First-principles data

PBEsol gives CsTbS2 (space group P63/mmc) a volume of 28.1 Å³ per atom.

LDA gives Ir2PtNiAl2 (space group P4mm) a volume of 13.0 Å³ per atom.

HISS predicts that Cu2Al2SeSTe2 (space group C2) has a volume of 23.6 Å³ per atom.

HSE06 gives Cu₆SnWSe₄S₄ (space group Imm2) a volume of 21.6 Å³ per atom.

LDA predicts that BaCa₂P₂ (space group P-3m1) (-1.5% [11-20] uniaxial strain) has a volume of 28.9 Å³ per atom.

PBEsol predicts that NaZr₂BiTe₂ (space group R-3m) has a volume of 27.2 Å³ per atom.

MACE-MPA-0 (machine-learned potential) gives FeMnPt₃Ni₄ (space group Imm2) a volume of 13.1 Å³ per atom.

r2SCAN predicts that CsAgHfF₆ (space group P312) has a volume of 22.0 Å³ per atom.